Simulation summary

At the revPBE level, zirconium germanate (space group I41/a, #88) shows a formation energy of -2.33 eV per atom. According to HSE, TiLi2GeO5 (space group P4/nmm, #129) (geometry optimized with r2SCAN) (remark: on the structure from r²SCAN) has an electronic permittivity of 3.31.